Simulation summary

Crystal & Case & Functional & Remark & Result \\
\hline
4H-SiC(0001) surface with each topmost Si atom terminated by one H & band of the Hf-Cl stretch of Cl bonded to Hf (mixed with the motion of the slab's own bonds; 2 modes per cell) at the reacting site after the step Si-H* + HfCl4 → Si-HfCl3* + HCl, 1.0 nm² cell & DFT-PBEsol & not checked against measurements; the product may have lower forms; less sure, as it couples to atoms that were held; rough, from few k-points & sum of the two in-plane components of the infrared intensity per cell 130 km/mol \\
amorphous In-Ga-Zn oxide (In:Ga:Zn = 4:2:3) & O atom (bonded to 1 In and 2 Zn; to 1 In and 3 Zn without the defect; 1.78 Å from the defect) at interstitial H (charge -1; as a hydroxyl; nearest metals In at 2.3 Å, Zn at 2.5 Å, In at 2.6 Å, Zn at 2.8 Å and In at 2.9 Å) & HSE06 on r²SCAN geometries & such values missed their lab check; a learned potential made the glass; metals trap two of the electrons, and in HSE06 such forms are almost never as stable as charge +1; includes a lasting rearrangement of the glass & ¹⁷O C_Q 3.86 MHz \\